crystal; space group; case; functional; mean nearest-neighbour distance [Å]; mean bond length between the Ag site and its 12 nearest neighbours [Å]
ZrTiAgIn; P4mm, #99; fixed ZrTiCuIn cell; DFT (PBEsol); 2.808; 2.886